{"formula": "gas-phase reaction MoOF4 + SiF(OH)(OSiH3)2 → Mo(OSiF(OSiH3)2)(OH)F4", "case": "second reactant: a molecular model of a silanol beside a fluoride; surface modeled: silica", "xc": "ωB97X-D3(BJ)", "activation entropy at 298 K and 1 bar (from separated reactants, singlet path) [J/(mol K)]": -207.4, "zero-point contribution to the activation enthalpy (from separated reactants, singlet path) [kJ/mol]": -5.1}
{"formula": "reaction AlH2(NCO)(g) + e⁻ → AlH2⁺(g) + NCO⁻(g) + e⁻", "xc": "CCSD(T)//ωB97X-D3(BJ)", "remark": "not checked against measurements", "thermochemical threshold energy at 0 K [eV]": 8.88}
{"formula": "a-InGaZnO4 (cooling rate 270 K/ps)", "case": "Ga atom (with a share of the trapped electrons; neighbours O at 1.86, 1.93 and 1.97 Å; nearest metal In at 2.60 Å; 2.41 Å from the defect) at an O vacancy holding one H (charge -1; as H on metal; the missing O was bonded to 1 In, 1 Ga and 2 Zn; nearest metals Ga at 1.9 Å, Zn at 2.1 Å, In at 2.3 Å, Ga at 2.4 Å and Zn at 2.5 Å)", "xc": "LAK ΔSCF on r2SCAN geometries", "remark": "not checked against measurements; a learned potential made the glass; metals trap two of the electrons, and in HSE06 such forms are almost never as stable as charge +1; without the cell's charged background, about 0.2 eV higher per unit of positive charge", "core-level Ga 2p binding-energy shift (relative to its element's mean in the defect-free film) [eV]": -0.76}
{"formula": "iridium", "sg": "Fm-3m, No. 225", "case": "freestanding 3.11-nm-thick (111)-oriented thin film, 14 atomic planes, ordered array of 7.8 H adatoms per nm² on the upper surface", "xc": "r2SCAN", "remark": "this method missed its lab check on elements' work functions", "work function (mean of the top and bottom faces) [eV]": 5.52}
{"formula": "the gas-phase reaction Al(EtCp)(CH3)2 → Al(cyclo[C(CH2CH2)CHCHCHCH])(CH3) + CH4", "xc": "r2SCAN-D4//PBE0-D3(BJ)", "remark": "not checked against measurements", "reaction enthalpy at 298 K [kJ/mol]": 61.4}
{"formula": "the reaction CH3C(O)CHC(O)O* → CH3C(O)CHCO* + O* on Cu(111)", "xc": "harmonic transition-state theory on r2SCAN+rVV10//rev-vdW-DF2", "remark": "the same calculation in rev-vdW-DF2 missed its lab check on barriers", "log10 of the forward rate constant in s⁻¹ (200 °C)": -1.1, "log10 of the forward rate constant in s⁻¹ (300 °C)": 1.5, "log10 of the forward rate constant in s⁻¹ (400 °C)": 3.4, "log10 of the backward rate constant in s⁻¹ (300 °C, per site at unit coverages)": 8.8}
{"formula": "tungsten", "sg": "Im-3m, No. 229", "case": "(310)-oriented surface, vicinal to (110), no surface reconstruction", "xc": "RPBE on rescaled PBEsol geometries", "remark": "not checked against measurements", "surface energy [J/m2]": 3.6, "experiment": "W (Im-3m): mean surface energy = 2.8 J/m² (crystal-vapor)"}
{"formula": "molybdenum", "sg": "Im-3m, No. 229", "case": "freestanding 1.1-nm-thick (100)-oriented thin film, 7 atomic planes, ordered array of 10.1 Cl adatoms per nm² on the upper surface", "xc": "RPBE on rescaled r2SCAN geometries", "remark": "this method missed its lab check on elements' work functions", "work function (mean of the top and bottom faces) [eV]": 4.24}